freestanding Hf0.5Zr0.5O2 membrane with (101) faces and 8 cation layers, derived from the polar oIII polymorph (Pca2_1), polar c axis, alternating Hf/Zr planes, 1 × (F⁻ added to the positive face, O → F on the negative face) per 37 Å² surface cell
functional: r²SCAN+rVV10
remark: not checked against measurements
d_7,8 (cation layers numbered from the P+ surface): 1.653 Å

a free-standing (011) film of 8 cation layers cut from polar orthorhombic (Pmn21) HfO2, indexed on a 3.4 × 5.1 × 3.8 Å cell, bare, faces named by its polarization as cut
functional: r²SCAN+rVV10
remark: not checked against measurements; the film left that phase as it relaxed, and what it became depends on the search; the phase may yet survive in DFT; a lower form may have been missed
d_7,8 (cation layers numbered from the P+ surface): 3.157 Å